DFT results

the surface reaction SiF2CH3(a) → SiFCH3(a) + F(a) on the Si termination of hexagonal MoSi2(10-11) was studied in optB88-vdW//rev-vdW-DF2 (remark: the same calculation in rev-vdW-DF2 missed its lab check; no saddle was found on the path), where its E_max(proposed path) − E(adsorbed reactant) equals 0.00 eV.